Simulation summary

| formula | space group | system | theory | remark | result |
|---|---|---|---|---|---|
| ZrVSe<sub>4</sub> | P2<sub>1</sub> | - | AM05 | - | density of states within about 0.4 eV of the Fermi energy 0.433 states/eV per atom; DOS spin polarization near E<sub>F</sub> 65.02 %; largest single-site spin moment (m<sub>max</sub>) 1.158 μ_B |
| Ru<sub>3</sub>Pt<sub>4</sub>NiAl<sub>4</sub> | Cm | - | DFT-PBEsol | - | density of states within about 0.4 eV of the Fermi energy 0.757 states/eV per atom |
| AgSn<sub>2</sub> | I4/mmm | gallium dopant on a tin site (GaSn), on 1 of 18 sublattice sites | DFT-PBEsol | doubtful: it relaxed to a cell whose proportions differ from the given one's by over 8% | density of states within about 0.4 eV of the Fermi energy 0.395 states/eV per atom |
| La<sub>2</sub>NiS | Cmcm | - | DFT-r2SCAN | - | density of states within about 0.4 eV of the Fermi energy 0.748 states/eV per atom |
| BaTaSe<sub>3</sub> | P6<sub>3</sub>/mmc | strontium dopant on a barium site (SrBa), on 1 of 6 sublattice sites | DFT-HSE06 | - | density of states within about 0.4 eV of the Fermi energy 0.227 states/eV per atom |
| AlB2-type MnB<sub>2</sub> | - | palladium dopant on a manganese site (PdMn), on 1 of 8 sublattice sites | DFT-PBEsol | not the ground state | density of states within about 0.4 eV of the Fermi energy 0.403 states/eV per atom; DOS spin polarization near E<sub>F</sub> -6.72 %; net μ<sub>spin</sub> per cell 11.72 μ_B; largest single-site spin moment (m<sub>max</sub>) 1.754 μ_B |
| MoSe<sub>2</sub> | Pa-3 | - | DFT-HSE06 | - | density of states within about 0.4 eV of the Fermi energy 0.055 states/eV per atom; DOS spin polarization near E<sub>F</sub> -50.17 %; largest single-site spin moment (m<sub>max</sub>) 2.142 μ_B |
| CaRuPtSi<sub>2</sub> | I-4m2 | neutral calcium self-interstitial (Ca<sub>i</sub>), periodic cell with 25 atoms | r2SCAN+SOC | - | density of states within about 0.4 eV of the Fermi energy 0.313 states/eV per atom |